Calculated properties

With r2SCAN, we obtain for intermetallic Nb3V [No. 63] a bulk modulus B0 of 151 GPa.
Calculations on the (111) facet of uzonite (tetraarsenic pentasulfide) with r2SCAN+rVV10 yield a surface energy σ of 0.19 J m-2.
With r2SCAN, we obtain for a neutral vacant Cu site in lanthanum copper sulfide LaCuS3 [No. 4] (Cu-rich) a defect formation energy of 0.93 eV.
With r2SCANh, we obtain for SnGe23O48 [C2] a calculated VBM–CBM gap of 5.07 eV.